With r²SCAN, we obtain for RhCo3Ag3Cu (P-4m2) (-0.75% isotropic strain within the (110) plane) a magnetic moment of 0.83 Bohr magnetons per atom.

Calculations on lanthanum ferrite (R-3c) (FM configuration) with PBEsol+U yield a magnetic moment of 1.00 Bohr magnetons per atom. In the lab, LaFeO3 (orthorhombic perovskite, Pnma) shows a saturation moment per atom of 0.0088 μB (single crystal, in a saturating field, weak ferromagnetic moment of canted antiferromagnet, bulk).

Calculations on EuNi (Cmcm) (in the unit cell of EuPd) with PBEsol yield a magnetic moment of 3.46 Bohr magnetons per atom.

With r²SCAN, we obtain for Y2CoCrO6 (R-3) (in the unit cell of La2CoCrO6) a magnetic moment of 0.56 Bohr magnetons per atom.

Calculations on Hf2CrMn (Fm-3m) (-3% uniaxial strain along [111]) with r2SCAN+SOC yield a magnetic moment of 0.68 Bohr magnetons per atom.

Calculations on EuAgSF (P4/nmm) with HSE06 yield a magnetic moment of 1.75 Bohr magnetons per atom.

Calculations on MgCo2AsP (Fmm2) (Fmm2 order) with TM yield a magnetic moment of 0.21 Bohr magnetons per atom.

With HSE06, we obtain for Sc2FeTl4Sn2 (I4/mmm) (remark: doubtful: it relaxed to a cell whose proportions differ from the given one's by over 8%) a magnetic moment of 0.29 Bohr magnetons per atom.